Within HSE06@PBE, monoclinic ordered GeS0.25Se0.625Te0.125 (Pm) (+2% [100] uniaxial strain, lateral dimensions fixed) is found to have a computed direct band gap of 1.274 eV.